Relaxed structures from a DFT study of CHC(O)CHC(O)O adsorbed on Pt(111)

They can include metastable forms and reference structures, such as a clean host or a free molecule. Learned potentials proposed many of the starting structures, and made any amorphous part.

A slab (C4H2O3Pt76), relaxed in rev-vdW-DF2 with the first 38 atoms held:
85
Lattice="12.1874 0 0 -6.0937 10.5546 0 0 0 25" pbc="T T F"
Pt 0 0 6
Pt 4.811 0.555 6
Pt 9.622 1.111 6
Pt 2.245 1.667 6
Pt 7.056 2.222 6
Pt -0.321 2.777 6
Pt 4.49 3.333 6
Pt 9.301 3.889 6
Pt 1.924 4.444 6
Pt 6.735 5 6
Pt -0.641 5.555 6
Pt 4.169 6.111 6
Pt -3.207 6.666 6
Pt 1.604 7.222 6
Pt 6.414 7.777 6
Pt -0.962 8.333 6
Pt 3.849 8.888 6
Pt -3.528 9.444 6
Pt 1.283 9.999 6
Pt 3.207 0.37 8.283
Pt 8.018 0.926 8.283
Pt 0.641 1.481 8.283
Pt 5.452 2.037 8.283
Pt 10.263 2.592 8.283
Pt 2.886 3.148 8.283
Pt 7.697 3.703 8.283
Pt 0.321 4.259 8.283
Pt 5.132 4.814 8.283
Pt -2.245 5.37 8.283
Pt 2.566 5.925 8.283
Pt 7.377 6.481 8.283
Pt 0 7.036 8.283
Pt 4.811 7.592 8.283
Pt -2.566 8.147 8.283
Pt 2.245 8.703 8.283
Pt -5.132 9.258 8.283
Pt -0.321 9.814 8.283
Pt 4.49 10.369 8.283
Pt 1.609 0.179 10.52
Pt 6.422 0.743 10.526
Pt 3.853 1.848 10.518
Pt 8.669 2.407 10.535
Pt 6.085 3.517 10.53
Pt 8.339 5.172 10.529
Pt 5.758 6.288 10.527
Pt -1.591 6.84 10.549
Pt -4.173 7.954 10.524
Pt 5.459 9.08 10.526
Pt 2.912 10.202 10.536
Pt 11.253 1.336 10.585
Pt 1.278 2.971 10.567
Pt -1.267 4.072 10.577
Pt 3.494 4.623 10.58
Pt 0.969 5.735 10.595
Pt 3.194 7.41 10.569
Pt 0.652 8.512 10.569
Pt -1.906 9.603 10.567
Pt 4.847 0.585 12.824
Pt 9.667 1.14 12.848
Pt 2.307 1.591 12.785
Pt 7.08 2.235 12.83
Pt 4.528 3.317 12.836
Pt 9.273 3.878 12.83
Pt 6.729 4.999 12.829
Pt 4.208 6.079 12.84
Pt -3.266 6.668 12.802
Pt 6.406 7.771 12.827
Pt 3.893 8.92 12.826
Pt -3.559 9.435 12.828
Pt 1.326 10.053 12.798
Pt -6.077 10.549 12.833
Pt -0.732 5.555 12.862
Pt 1.708 7.226 12.86
Pt -1.006 8.402 12.863
Pt -0.279 2.77 13.029
Pt 1.975 4.373 12.967
C 0.905 3.56 14.528
O 1.315 7.121 14.939
O -0.757 8.042 14.933
C -0.59 5.655 14.956
C 0.028 7.014 14.965
H 1.456 2.786 15.087
H -1.586 5.649 15.419
C 0.267 4.519 15.474
O 0.413 4.378 16.677

A slab (C4H2O3Pt76), relaxed in rev-vdW-DF2 with the first 38 atoms held:
85
Lattice="12.1874 0 0 -6.0937 10.5546 0 0 0 25" pbc="T T F"
Pt 0 0 6
Pt 4.811 0.555 6
Pt 9.622 1.111 6
Pt 2.245 1.667 6
Pt 7.056 2.222 6
Pt -0.321 2.777 6
Pt 4.49 3.333 6
Pt 9.301 3.889 6
Pt 1.924 4.444 6
Pt 6.735 5 6
Pt -0.641 5.555 6
Pt 4.169 6.111 6
Pt -3.207 6.666 6
Pt 1.604 7.222 6
Pt 6.414 7.777 6
Pt -0.962 8.333 6
Pt 3.849 8.888 6
Pt -3.528 9.444 6
Pt 1.283 9.999 6
Pt 3.207 0.37 8.283
Pt 8.018 0.926 8.283
Pt 0.641 1.481 8.283
Pt 5.452 2.037 8.283
Pt 10.263 2.592 8.283
Pt 2.886 3.148 8.283
Pt 7.697 3.703 8.283
Pt 0.321 4.259 8.283
Pt 5.132 4.814 8.283
Pt -2.245 5.37 8.283
Pt 2.566 5.925 8.283
Pt 7.377 6.481 8.283
Pt 0 7.036 8.283
Pt 4.811 7.592 8.283
Pt -2.566 8.147 8.283
Pt 2.245 8.703 8.283
Pt -5.132 9.258 8.283
Pt -0.321 9.814 8.283
Pt 4.49 10.369 8.283
Pt 1.622 0.224 10.533
Pt 6.434 0.732 10.524
Pt 11.229 1.315 10.527
Pt 1.292 2.98 10.537
Pt 0.984 5.72 10.531
Pt 5.789 6.318 10.545
Pt 3.224 7.401 10.521
Pt 0.66 8.497 10.52
Pt -1.905 9.639 10.516
Pt 2.9 10.181 10.524
Pt 3.884 1.891 10.577
Pt 8.653 2.41 10.555
Pt 6.116 3.532 10.579
Pt -1.323 4.072 10.61
Pt 3.571 4.604 10.594
Pt 8.34 5.198 10.57
Pt -1.607 6.849 10.555
Pt -4.156 7.983 10.568
Pt 5.475 9.08 10.563
Pt 0.03 0.106 12.829
Pt 4.829 0.533 12.809
Pt 9.66 1.104 12.813
Pt 2.314 1.736 12.849
Pt 7.083 2.081 12.846
Pt -0.238 2.809 12.848
Pt 6.69 5.216 12.828
Pt -0.555 5.57 12.834
Pt 4.123 6.181 12.82
Pt -3.068 6.724 12.846
Pt 1.631 7.226 12.838
Pt -0.895 8.36 12.82
Pt 3.835 8.934 12.84
Pt -3.479 9.544 12.8
Pt 1.314 9.949 12.829
Pt 9.345 3.857 12.91
Pt 2 4.455 12.86
Pt 6.387 7.986 12.881
Pt 4.658 3.369 13.099
C 6.237 2.992 14.439
C 7.193 4.119 14.763
O 8.474 3.863 14.854
C 6.651 5.441 14.986
O -3.455 6.67 14.962
C 7.452 6.697 15.018
O 6.765 7.792 14.995
H 5.915 2.349 15.273
H 5.617 5.531 15.328

A slab (C4H2O3Pt76), relaxed in rev-vdW-DF2 with the first 38 atoms held:
85
Lattice="12.1874 0 0 -6.0937 10.5546 0 0 0 25" pbc="T T F"
Pt 0 0 6
Pt 4.811 0.555 6
Pt 9.622 1.111 6
Pt 2.245 1.667 6
Pt 7.056 2.222 6
Pt -0.321 2.777 6
Pt 4.49 3.333 6
Pt 9.301 3.889 6
Pt 1.924 4.444 6
Pt 6.735 5 6
Pt -0.641 5.555 6
Pt 4.169 6.111 6
Pt -3.207 6.666 6
Pt 1.604 7.222 6
Pt 6.414 7.777 6
Pt -0.962 8.333 6
Pt 3.849 8.888 6
Pt -3.528 9.444 6
Pt 1.283 9.999 6
Pt 3.207 0.37 8.283
Pt 8.018 0.926 8.283
Pt 0.641 1.481 8.283
Pt 5.452 2.037 8.283
Pt 10.263 2.592 8.283
Pt 2.886 3.148 8.283
Pt 7.697 3.703 8.283
Pt 0.321 4.259 8.283
Pt 5.132 4.814 8.283
Pt -2.245 5.37 8.283
Pt 2.566 5.925 8.283
Pt 7.377 6.481 8.283
Pt 0 7.036 8.283
Pt 4.811 7.592 8.283
Pt -2.566 8.147 8.283
Pt 2.245 8.703 8.283
Pt -5.132 9.258 8.283
Pt -0.321 9.814 8.283
Pt 4.49 10.369 8.283
Pt 6.416 0.737 10.527
Pt 11.236 1.286 10.529
Pt 3.841 1.853 10.525
Pt 8.661 2.4 10.513
Pt 1.274 2.96 10.531
Pt 6.09 3.521 10.535
Pt 3.504 4.631 10.538
Pt 5.768 6.291 10.534
Pt 3.189 7.399 10.531
Pt 5.466 9.053 10.537
Pt 2.891 10.171 10.528
Pt 1.623 0.15 10.57
Pt -1.278 4.084 10.554
Pt 8.34 5.203 10.552
Pt 0.921 5.741 10.583
Pt -1.607 6.853 10.595
Pt -4.141 7.945 10.616
Pt 0.617 8.512 10.563
Pt -1.922 9.616 10.566
Pt 4.82 0.618 12.799
Pt 9.626 1.096 12.821
Pt 2.233 1.702 12.811
Pt 7.047 2.223 12.824
Pt -0.324 2.759 12.828
Pt 4.474 3.35 12.824
Pt 9.266 3.812 12.775
Pt 1.901 4.462 12.839
Pt 6.713 4.992 12.832
Pt 4.165 6.113 12.828
Pt 1.621 7.232 12.832
Pt 6.413 7.753 12.835
Pt 3.856 8.885 12.826
Pt 1.308 10.014 12.819
Pt 6.08 10.547 12.82
Pt -0.94 8.421 12.938
Pt -3.526 9.44 12.919
Pt -0.647 5.56 12.975
Pt -3.202 6.628 12.992
C -1.983 5.964 14.502
O -3.366 9.57 14.937
C -1.15 8.393 15.002
H -2.327 5.074 15.053
C -1.34 6.943 15.439
H -0.218 8.765 15.453
C -2.285 9.231 15.615
O -0.976 6.561 16.534
O -2.192 9.528 16.792

A slab (C4H2O3Pt76), relaxed in rev-vdW-DF2 with the first 38 atoms held:
85
Lattice="12.1874 0 0 -6.0937 10.5546 0 0 0 25" pbc="T T F"
Pt 0 0 6
Pt 4.811 0.555 6
Pt 9.622 1.111 6
Pt 2.245 1.667 6
Pt 7.056 2.222 6
Pt -0.321 2.777 6
Pt 4.49 3.333 6
Pt 9.301 3.889 6
Pt 1.924 4.444 6
Pt 6.735 5 6
Pt -0.641 5.555 6
Pt 4.169 6.111 6
Pt -3.207 6.666 6
Pt 1.604 7.222 6
Pt 6.414 7.777 6
Pt -0.962 8.333 6
Pt 3.849 8.888 6
Pt -3.528 9.444 6
Pt 1.283 9.999 6
Pt 3.207 0.37 8.283
Pt 8.018 0.926 8.283
Pt 0.641 1.481 8.283
Pt 5.452 2.037 8.283
Pt 10.263 2.592 8.283
Pt 2.886 3.148 8.283
Pt 7.697 3.703 8.283
Pt 0.321 4.259 8.283
Pt 5.132 4.814 8.283
Pt -2.245 5.37 8.283
Pt 2.566 5.925 8.283
Pt 7.377 6.481 8.283
Pt 0 7.036 8.283
Pt 4.811 7.592 8.283
Pt -2.566 8.147 8.283
Pt 2.245 8.703 8.283
Pt -5.132 9.258 8.283
Pt -0.321 9.814 8.283
Pt 4.49 10.369 8.283
Pt 1.609 0.198 10.536
Pt 11.21 1.3 10.532
Pt 1.288 2.961 10.541
Pt -1.282 4.071 10.526
Pt 0.985 5.727 10.532
Pt 5.769 6.316 10.529
Pt 3.208 7.407 10.524
Pt 0.651 8.511 10.53
Pt -1.912 9.627 10.517
Pt 2.889 10.189 10.532
Pt 6.426 0.75 10.559
Pt 3.86 1.865 10.568
Pt 8.626 2.406 10.572
Pt 6.091 3.513 10.567
Pt 3.557 4.591 10.584
Pt 8.328 5.185 10.559
Pt -1.617 6.844 10.57
Pt -4.16 7.958 10.576
Pt 5.468 9.067 10.574
Pt -0.003 0.061 12.828
Pt 4.806 0.513 12.799
Pt 9.616 1.128 12.842
Pt -0.286 2.786 12.835
Pt 9.361 3.866 12.8
Pt 6.682 5.07 12.783
Pt -0.571 5.543 12.828
Pt 4.109 6.149 12.791
Pt 1.611 7.229 12.838
Pt -0.915 8.349 12.83
Pt 3.813 8.935 12.835
Pt -3.505 9.486 12.804
Pt 1.29 10.003 12.835
Pt 2.261 1.689 12.852
Pt 1.96 4.438 12.853
Pt -3.081 6.651 12.883
Pt 6.374 7.892 12.874
Pt 7.073 2.239 12.979
Pt 4.528 3.312 13.065
C 5.867 2.771 14.56
C 6.422 5.232 14.868
O 6.785 7.563 14.92
O -3.559 6.247 14.966
C 7.356 6.392 14.975
H 5.39 5.554 15.085
H 5.552 1.92 15.184
C 6.606 3.826 15.363
O 7.257 3.517 16.343
